DFT results

CoInMn₂N in P4/mmm, No. 123 | DFT (r2SCAN) (remark: metallic, and in good metals electrons carry most of the heat) | bulk over shear modulus 1.80 | longitudinal sound speed 5.31 km/s | transverse sound speed 3.00 km/s | mean sound speed 3.34 km/s | Debye temperature 425 K | minimum lattice thermal conductivity 1.1 W/(m K)
grattarolaite (Fe3O3(PO4)) in R3m | hybrid DFT (HSE06) | calculated band gap 3.84 eV
Ni2IrCu in Cmmm | DFT (r2SCAN) | colour CIELAB (L*) 86 | colour CIELAB (a*) 0.00 | colour CIELAB (b*) 3 | colour CIELAB (C*) 3
SrCa2Ag2Al7 in R-3m | DFT (r2SCAN) (remark: metallic, and in good metals electrons carry most of the heat) | bulk over shear modulus 1.46 | longitudinal sound speed 5.81 km/s | transverse sound speed 3.48 km/s | mean sound speed 3.85 km/s | Debye temperature 417 K | minimum lattice thermal conductivity 0.94 W/(m K)